DFT results

- HfFeBC (space group P4/nmm): MS2 (remark: not the ground state; doubtful: it includes the strain energy of another functional's geometry) formation energy -0.53 eV per atom
- PuAu₅ (space group P6/mmm): PET-OMat-S (machine-learned potential) formation energy -0.26 eV per atom